Calculated properties

Cs2TaOBr5 (I4mm) by TM => electron band mass 1.21 m_0
PbGe2F6 (C2/m) by DFT (LDA) => electron band mass 0.67 m_0
GaAl3P3Sb (Cm) by DFT (LDA) (remark: doubtful: the gap is so narrow that the bands may be inverted) => electron band mass 0.14 m_0
Cd5Hg2S6Se (Imm2) by vdW-DF-C09 => electron band mass 0.06 m_0
Rb2Ra2SO2 (C2/m) by DFT-PBEsol => electron band mass 0.34 m_0
Mg6BeSe3Te4 (R3m) by DFT-r2SCAN => electron band mass 0.22 m_0
Na4H4TeSSe2 (Cm) by HSE12s => electron band mass 0.31 m_0
CaSn2O5 (C2/c) by AM05 => electron band mass 0.30 m_0
BeZn3Hg2S5Se (Cm) by DFT-r2SCAN => electron band mass 0.15 m_0
NaZnCl3 (Cmc21) by r2SCAN+D3(BJ) => electron band mass 0.45 m_0
Rb2GaAlO4 (I-4) by WC => electron band mass 0.38 m_0
CuCd2AlS4 (I-4) by DFT-PBEsol => electron band mass 0.15 m_0
HgTa2O6 (Imm2) by DFT-HSE06 => electron band mass 0.58 m_0
AlNbO4 (Cmmm) by DFT-r2SCAN => electron band mass 0.93 m_0
BeZn3Se2Te2 (Pmm2) by DFT-r2SCAN => electron band mass 0.15 m_0
K2TlCl3 (Immm) by DFT-PBEsol => electron band mass 0.58 m_0